DFT results

* TiMnCoSn (F-43m): DFT-LDA E_form -0.3 eV atom⁻¹
* Sc4PtNi2Ga (R-3m): HSEsol calculated band gap Eg 0.0 eV
* Ba2Hf13O22 (Cmce): DFT (r2SCAN) mass density 10.07 g/cm³, ⟨dNN⟩ 2.141 Å, unit cell dimension a 12.39 Å, length of lattice vector b 10.73 Å, unit-cell parameter c 14.61 Å, avg. NN distance at the Hf site (6 neighbors) 2.172 Å
* CrGaB2O6 (No. 148): hybrid DFT (HSE06) calculated band gap Eg 5.1 eV
* CaBaTi2O6 (No. 99), lattice fixed to that of CaPbTi2O6: DFT (PBEsol) compression modulus 97 GPa
* HfRh5 (No. 65), at p = 4 GPa: DFT (r2SCAN) unit cell dimension a 3.846 Å, length of lattice vector b 11.68 Å, unit-cell parameter c 3.849 Å, mass density 13.31 g/cm³, ⟨dNN⟩ 2.693 Å, d_min(Hf–first shell) 2.721 Å
* NaP3O8 (No. 12), ε_[001] = -2%, uniaxial: CHGNet 0.3.0 (machine-learned potential) cell volume per atom 11 Å^3/atom
* dinickel germanide (No. 194): DFT-LDA mean density of states in a window of roughly ±0.2 eV centred on EF 0.618 states/eV per atom